According to DFT (r2SCAN), tetragonal CdAg2SiTe4 [I-4, No. 82] has a calculated band gap of 1.00 eV.

According to hybrid DFT (HSE06), Mg2InPN4 [Pmn21] has a calculated band gap of 3.22 eV.

At the an optimally tuned hybrid with spin-orbit coupling level, anti-Ruddlesden-Popper Ca4Sb2O [I4/mmm] shows a calculated band gap of 1.68 eV.

At the hybrid DFT (HSE06) level, Al2SiTe [Pna21] shows a calculated band gap of 1.62 eV.

At the G0W0 with spin-orbit coupling level, Rb2AgNbSe4 [Fddd] shows a calculated band gap of 3.15 eV.

At the HSE06+D3 level, orthorhombic ZnSiN2 [Pna21] shows a calculated band gap of 5.03 eV.

According to hybrid DFT (HSE06), orthorhombic AgC3ON3 [Pbca, No. 61] has a calculated band gap of 3.00 eV.

At the DFT (r2SCAN) level, rhombohedral Zr5Sc3N8 [R-3m, No. 166] shows a calculated band gap of 0.00 eV.